[WC+SOC] tetragonal Ba4MgSn in P4/mmm: electronic DOS in a window of about ±0.2 eV centered on the Fermi energy = 0.820 states/eV per atom